DFT results

| Crystal | Symmetry | Case | Method | Remark | Result |
|---|---|---|---|---|---|
| monoclinic cesium potassium barium oxide CsKBa₄O₅ | P2/m, #10 | - | r2SCAN+rVV10 | - | shear modulus 17 GPa; Young's modulus 44 GPa |
| hexagonal molybdenum sulfide Mo₁₅S₁₉ | P6₃/m, #176 | - | DFT (r2SCAN) | the magnetic order is undecided | net moment 0.03 μB per atom |
| monoclinic barium iridium oxide Ba₂Ir₃O₁₀ | C2/m, #12 | - | DFT (r2SCAN) | - | shear modulus 65 GPa; Young's modulus 166 GPa |
| tetragonal Ba₃NNb₂O₆ | I4/mmm, #139 | - | DFT (r2SCAN) | the magnetic order is undecided | largest atomic moment 0.17 μB; magnetisation 0.04 T; size of the spin polarisation at Fermi level 40 % |
| tetragonal Th-Cu-Al compound ThCu₄Al₈ | I4/mmm, #139 | - | DFT (r2SCAN) | - | shear modulus 62 GPa; Young's modulus 158 GPa |
| tetragonal thorium telluride ThTe₄ | P4/nbm, #125 | (0 0 1) facet | r2SCAN+rVV10 | - | surface energy 0.15 J/m² |
| cubic scandium cobalt arsenide ScCo₂As | Fm3̄m, #225 | - | DFT (r2SCAN) | - | energy of formation -0.40 eV per atom |
| ZrSb3 | P21/m | - | r2SCAN+D4 | - | exfoliation energy 26.6 meV/Å²; exfoliation energy without the dispersion term 10.8 meV/Å² |
| In4AlAs5 | I-4m2 | - | hybrid DFT (HSE06) | - | computed least direct gap 0.74 eV; computed band gap with spin-orbit coupling 0.62 eV; density 5.24 g/cm³; energy above competing phases 11 meV/atom |
| orthorhombic ordered In₀.₅Ga₀.₅N | Pna2₁, #33 | (1 2 0) facet | r2SCAN+rVV10 | - | surface energy 1.82 J/m² |
| monoclinic Pd-Bi compound Pd₅Bi₂ | C2/m, #12 | (2 0 1̄) facet | the study of adsorption in the RPA (on RPBE's orbitals and structures) | - | energy of CO on one atom less that at its best other site, in the RPA -0.02 eV |
| triclinic nickel niobium oxide NiNbO₃ | P1̄, #2 | - | hybrid DFT (HSE06) | - | computed band gap 1.45 eV |